ordered Ge0.75Si0.25(11-20) slab (R3m, no. 160), H-passivated thin film, t = 9.9 Å | MS2 | calculated smallest direct gap 1.331 eV